Crystal & System & Theory & Remark & ¹⁷O quadrupole coupling C_Q (eQV_zz/h) [MHz] \\
\hline
underdense amorphous InGaZnO4 of density 4.75 g/cm³ & O atom (bonded to 2 In and 1 Ga; to 3 In and 1 Ga without the defect; 3.37 Å from the defect) at an O vacancy (charge 0; the missing O was bonded to 2 In, 1 Ga and 1 Zn; nearest metals Zn at 1.8 Å, Ga at 1.9 Å, In at 2.6 Å, In at 2.6 Å and Ga at 3.3 Å) & LAK on r2SCAN geometries & such values missed their lab check; a learned potential made the glass & 1.94 \\